First-principles data

Task: estimate the PBE0-D3(BJ)//ωB97X-D3(BJ) (ωB97X-V for some structures) result for the reactant complex of the gas-phase protolysis Ni(acac)2 + HCOOH → Ni(HCOO)(acac) + Hacac (triplet; Hacac: acetylacetone (enol), acac: acetylacetonate) (remark: not checked against measurements; a ground state's spin is unsure).
Answer: H_rel (298 K, separated reactants as zero) -76.4 kJ/mol

Task: estimate the rev-vdW-DF2 result for an ordered monolayer of the carboxylic acid C3H6O2 (R-COOH → RCOO* + ½ H2, R = ethyl) on bare (111)-oriented aluminum surface (4.15 molecules/nm², 2 per cell) (remark: this kind of calculation missed its lab check).
Answer: monolayer thickness d between the uppermost atoms of the uncoated substrate and of the molecules, neglecting H 4.4 Å

Task: estimate the PBE0-D3(BJ) on r2SCAN+rVV10 geometries result for the reaction Si-C + HCl → Si-Cl + H-C of one molecule with one Si-C bond in hydrogenated amorphous silicon carbide (a-SiC:H, 42 at.% H, Si40C44H60 cell) (at one 1.9 Å bond chosen for a low-lying TS, where the attacked Si has 4 C neighbors and the leaving C has 4 Si, at 84°, 104° and 136° to the bond) (remark: barely checked against measurements; the glass is a bond-switching model; probably about 0.2 eV too low, to judge by coupled cluster on molecules; the highest of 2 saddles).
Answer: relative TS energy ΔETS (w.r.t. the gas-phase reactant and guest-free glass) 0.46 eV and reaction barrier measured from the molecule's most stable state beside the bond 0.71 eV

Q: What does r2SCAN+rVV10 give for a Pbcn GeO2 (100) slab model (α-PbO2 prototype, 6 cation layers, no substrate) (Miller indices referred to a 4.3 × 5.3 × 4.8 Å cell, 1 HF adsorbed per 25 Å² surface cell on each side) (remark: not checked against measurements)?
A: The in-plane surface stress τ in the direction of the 4.77 Å cell vector (positive in tension) is -3.35 N/m, the diagonal component of the surface stress tensor perpendicular to the 4.77 Å lattice vector (tension taken as positive) is -0.96 N/m and the magnitude of the surface stress fxy (x along the 4.77 Å cell edge) is 0.00 N/m.

Q: What does DD-RSH-CAM give for an interstitial Mg atom in zincblende zinc sulfide (No. 216) (remark: a lower state may be missing; this method missed its lab check on levels)?
A: The zero-phonon line for hole capture in charge state +1 is 3.81 eV, the relaxation energy for hole capture in charge state +1 is 0.96 eV, the average phonon energy for hole capture in charge state +1 is 31 meV, the lower limit on the Huang–Rhys factor for hole capture by a center of charge +1 is 31.2, the classical barrier for nonradiative hole capture in charge state +1 is 2.14 eV and the emission peak energy for radiative hole capture in charge state +1 is 2.86 eV.

Task: estimate the PBEsol ΔSCF on r2SCAN+rVV10 geometries result for a C atom (in C4H12NSi; bonded to 3 H and N; C-N 1.47 Å) of reacted SiMe2(NMe2)2 (split into C4H12NSi (on Ta) and C2H6N (on Ta)) on bare θ-TaN(0001), ending in Ta (areal coverage of 1.12 per square nanometer) (remark: not checked against measurements; the surface is metastable, as it has a lower form; other products may be lower).
Answer: work-function-corrected C 1s BE shift (adsorbate-free surface Φ added) relative to C bonded to 3 H and N in gas-phase Me2Si(NMe2)2 -0.33 eV

Q: What does hybrid DFT (HSE06) give for a pair made of an Al vacancy and substitutional Be on the Al site in wurtzite aluminum nitride (No. 186) (total magnetization (μB): 0 for q = -2, 1 for q = -3) (remark: the spin is unsure; may be a broken-symmetry spin state; the pair isn't bound at some charges; the carrier's state changes on the way, so the curve is extrapolated; from an extrapolated curve; such barriers missed their lab check, and real ones can be far lower)?
A: The ΔEb for electron capture, q = -2 (classical, from potential energy curves along the configuration coordinate) is 1.20 eV.

Task: estimate the LAK on r2SCAN geometries result for a Zn atom (bonded to 4 O at 1.95 to 2.02 Å) in non-crystalline In-Zn oxide of metal composition In:Zn = 1:3 (quenched sample no. 6, free of defects) (remark: such values missed their lab check; a learned potential made the glass).
Answer: C_Q(⁶⁷Zn) 15.5 MHz

Q: What does r2SCAN on HSE06 geometries give for C on O's site next to Y on Hf's site in monoclinic HfO2 (P21/c) (charge +2, spin 1/2, on the O site with 3 Hf at a mean 2.08 Å, about C1 symmetry, nucleus: C with 2 O at 1.37 to 1.41 Å, 2 Hf at 2.30 to 2.52 Å and 1 Y at 2.66 Å, part of the defect and with the most spin) (remark: in a test radical the isotropic part was over 25% off the all-electron value)?
A: The isotropic ¹³C hyperfine coupling constant is 130 MHz and the ¹³C anisotropic hyperfine parameter b (A∥ = a + 2b) is 61.6 MHz.

Q: What does DFT (r2SCAN) give for substitutional Pb on the Zr site in monoclinic zirconia (total magnetization (μB): 0 for q = 0, 1 for q = -1) (remark: one charge is never the lowest (negative U); such barriers missed their lab check, and real ones can be far lower)?
A: The ΔEb for electron capture, q = 0 (classical, from potential energy curves along the configuration coordinate) is 0.13 eV and the Marcus barrier height for electron trapping at the defect with charge 0 is 0.11 eV.

Task: estimate the transition-state theory on HSE06-D3(BJ)//r2SCAN+rVV10 result for the reaction WF5* → WF4* + F* (further dissociation; following WF6 → WF5* + F*; the grafted W is bonded to three O of the surface) on bare (0001)-oriented α-Al2O3 substrate (1.37 nm² surface cell) (remark: not checked against measurements; a lower path may exist; the starting surface has a lower form).
Answer: log10 of the rate constant in s⁻¹ at 100 °C 11.8 and log10 of the rate constant in s⁻¹ at 200 °C 12.0

Q: What does RPBE//rev-vdW-DF2 give for TiCpCl3 adsorbed on Al-terminated Al3Ti(110) precovered with 5.0 C2H5 per nm² (surface cell area 1.4 nm²) (remark: the same calculation in rev-vdW-DF2 missed its lab check on clean surfaces; it binds differently on the clean surface)?
A: The adsorption energy relative to that on the clean surface (positive = destabilized) is 0.37 eV.